Computed values

When hole transport in Sr<sub>2</sub>CdAs<sub>2</sub> [Cmc2<sub>1</sub>] is calculated with r²SCAN + spin-orbit coupling (remark: The undoped crystal's own electrons and holes change the coefficient by 10 μV/K or more up to 10¹⁸ per cm³ at 900 K, and the second set's often at heavier doping and lower temperature too. Those values hang on the gap, and on giving electrons and holes the same relaxation time. r2SCAN usually makes a gap too narrow. HSE06 gives these bands a gap of 1.19 eV), the absolute Seebeck coefficient S(T = 300 K) at doping level N = 1e+18 cm⁻³ is 411 μV/K, the absolute Seebeck coefficient S(T = 300 K) at doping level N = 1e+19 cm⁻³ is 224 μV/K, the absolute Seebeck coefficient S(T = 300 K) at doping level N = 1e+20 cm⁻³ is 96 μV/K and the absolute Seebeck coefficient S(T = 300 K) at doping level N = 1e+21 cm⁻³ is 38 μV/K.
When electron transport in SrMg(SO<sub>4</sub>)<sub>2</sub> [R-3] is calculated with r²SCAN + spin-orbit coupling, the absolute Seebeck coefficient S(T = 300 K) at doping level N = 1e+18 cm⁻³ is -402 μV/K, the absolute Seebeck coefficient S(T = 300 K) at doping level N = 1e+19 cm⁻³ is -211 μV/K and the absolute Seebeck coefficient S(T = 300 K) at doping level N = 1e+20 cm⁻³ is -66 μV/K.
When electron transport in chalcopyrite silver gallium telluride is calculated with HSE06 + spin-orbit coupling, the absolute Seebeck coefficient S(T = 300 K) at doping level N = 1e+18 cm⁻³ is -203 μV/K, the absolute Seebeck coefficient S(T = 300 K) at doping level N = 1e+19 cm⁻³ is -67 μV/K and the absolute Seebeck coefficient S(T = 300 K) at doping level N = 1e+20 cm⁻³ is -27 μV/K.
We ran HSE06 + spin-orbit coupling on holes in PtS [P42/m] and found that its absolute Seebeck coefficient S(T = 300 K) at doping level N = 1e+18 cm⁻³ is 686 μV/K, its absolute Seebeck coefficient S(T = 300 K) at doping level N = 1e+19 cm⁻³ is 490 μV/K, its absolute Seebeck coefficient S(T = 300 K) at doping level N = 1e+20 cm⁻³ is 305 μV/K and its absolute Seebeck coefficient S(T = 300 K) at doping level N = 1e+21 cm⁻³ is 135 μV/K.
We ran r²SCAN + spin-orbit coupling on electron transport in Sr<sub>3</sub>CaO<sub>4</sub> [Cmmm] and found that its absolute Seebeck coefficient S(T = 300 K) at doping level N = 1e+18 cm⁻³ is -500 μV/K, its absolute Seebeck coefficient S(T = 300 K) at doping level N = 1e+19 cm⁻³ is -308 μV/K, its absolute Seebeck coefficient S(T = 300 K) at doping level N = 1e+20 cm⁻³ is -141 μV/K and its absolute Seebeck coefficient S(T = 300 K) at doping level N = 1e+21 cm⁻³ is -38 μV/K.
When hole transport in CN [Pnnm] is calculated with r²SCAN + spin-orbit coupling, the absolute Seebeck coefficient S(T = 300 K) at doping level N = 1e+18 cm⁻³ is 448 μV/K, the absolute Seebeck coefficient S(T = 300 K) at doping level N = 1e+19 cm⁻³ is 255 μV/K, the absolute Seebeck coefficient S(T = 300 K) at doping level N = 1e+20 cm⁻³ is 92 μV/K and the absolute Seebeck coefficient S(T = 300 K) at doping level N = 1e+21 cm⁻³ is 21 μV/K.
When holes in AgTaS3 [Cmcm] is calculated with HSE06 + spin-orbit coupling, the absolute Seebeck coefficient S(T = 300 K) at doping level N = 1e+18 cm⁻³ is 420 μV/K, the absolute Seebeck coefficient S(T = 300 K) at doping level N = 1e+19 cm⁻³ is 227 μV/K and the absolute Seebeck coefficient S(T = 300 K) at doping level N = 1e+20 cm⁻³ is 75 μV/K.
We ran r²SCAN + spin-orbit coupling on electrons in SrCuSbTe3 [P21/m] (remark: The undoped crystal's own electrons and holes change the coefficient by 10 μV/K or more up to 10¹⁸ per cm³ at 600 K and up to 10¹⁹ at 900 K, and the second set's often at heavier doping and lower temperature too. Those values hang on the gap, and on giving electrons and holes the same relaxation time. r2SCAN usually makes a gap too narrow. HSE06 gives these bands a gap of 0.89 eV) and found that its absolute Seebeck coefficient S(T = 300 K) at doping level N = 1e+18 cm⁻³ is -391 μV/K, its absolute Seebeck coefficient S(T = 300 K) at doping level N = 1e+19 cm⁻³ is -204 μV/K, its absolute Seebeck coefficient S(T = 300 K) at doping level N = 1e+20 cm⁻³ is -70 μV/K and its absolute Seebeck coefficient S(T = 300 K) at doping level N = 1e+21 cm⁻³ is -25 μV/K.